According to DFT-r2SCAN, FeSbTe (space group P21/c) has a formation energy from the elements of 0.0 eV atom⁻¹.